compound  symmetry  case  theory  remark  result  expt.
Pt5NiAs  #123  -  MACE-MPA-0 (machine-learned potential)  -  bulk modulus B 218 GPa  -
Sn2H4O2SSe  #7  -  optB88-vdW  doubtful: it includes the strain energy of another functional's geometry  ΔHf -0.3 eV atom⁻¹  -
Hf2ZrVN4  #47  pressurized to 6 GPa  r2SCAN  -  d_max from V to its first coordination shell 2.227 angstrom; volume change -2.175 %  -
Zr3HfSe2Te6  P2/m  -  r²SCAN+rVV10  -  distance from tellurium to the closest atom in its first coordination shell 2.870 angstrom; d_max from Te to its first coordination shell 2.926 angstrom  -
FeCo4Ni2Pd  Pm  -  SevenNet-0 (machine-learned potential)  -  ΔHf 0.0 eV atom⁻¹  -
YMnFeSi2  F222  F222 order  PBEsol  -  D(E) averaged from about 0.4 eV below to about 0.4 eV above EF 0.755 states/eV per atom; electron spin polarization in an energy window around EF -35.76 %; largest atomic spin magnetic moment 1.922 μ_B; ΔE vs. I-4m2 order 13.10 meV per atom  -
V2Pt2Se5Te3  #156  ↑↓↑↓ spin stacking of (0001) planes  mBEEF  -  net magnetization 0.0 μB/atom  -
Co4Pt5  I4/mmm  -  PET-OMat-S (machine-learned potential)  without LO-TO splitting  top zone-centre optical mode 202 cm⁻¹  -
ZrNi8  #139  FM ordering  r2SCAN  -  atomic volume 12 A^3/atom  -
La2AsBi  Imma  -  PBEsol  -  ΔE vs. R-3m order 28.02 meV per atom  -
LuAgMo2O8  P-3m1  at 15 GPa  r2SCAN  -  theoretical energy band gap 2.8 eV  LuAgMo2O8 (scheelite-type, I41/a) at ambient pressure: band gap 3.08 eV
Hf4Ag3PdCu4  #65  -  HSE06  doubtful: it includes the strain energy of another functional's geometry  ΔE vs. I4mm order 1.109 meV per atom  -